formula	space group	system	method	result
Pb7S2Te5	P-1	Al substituting for Pb (next to 6 Te), sublattice concentration 1/14	r²SCAN	lattice parameter a 4.491 angstrom; b lattice parameter 9.967 angstrom; lattice constant c 10.98 angstrom; average distance from the dopant site to its 6 nearest neighbors 2.960 angstrom; per-atom volume change ΔV/V_0 -2.276 %
MgCd2ZnTe4	Pmm2	-	r²SCAN	lattice parameter a 4.531 angstrom; b lattice parameter 9.097 angstrom; lattice constant c 6.427 angstrom
stannite-type copper zinc germanium selenide	-	Hf substituting for Cu, sublattice concentration 1/8	r²SCAN	lattice parameter a 5.652 angstrom; lattice constant c 11.43 angstrom; average distance from the dopant site to its 4 nearest neighbors 2.524 angstrom; per-atom volume change ΔV/V_0 4.703 %
MgLa3In12	P4/mmm	Hf substituting for La (site 1 of 2), sublattice concentration 1/6	r²SCAN	lattice parameter a 4.731 angstrom; lattice constant c 18.37 angstrom; average distance from the dopant site to its 12 nearest neighbors 3.255 angstrom; per-atom volume change ΔV/V_0 -2.490 %